* MoSi2 (I4/mmm), Rh migration by the interstitial mechanism: optB86b-vdW on r2SCAN geometries (remark: not checked against measurements; may not be converged with the cell's size) solution energy at the highest saddle point, relative to bulk Rh 6.50 eV
* hexagonal ZrB2 (zirconium diboride) (P6/mmm), migration of the Nb interstitial: RPBE on r2SCAN geometries (remark: not checked against measurements; may not be converged with the cell's size) solution energy at the highest saddle point, relative to bulk Nb 14.17 eV